Computed values

Task: estimate the r²SCAN result for tetragonal Fe1 N1 [P4₂/mnm].
Answer: magnetic moment 0.00 μB/atom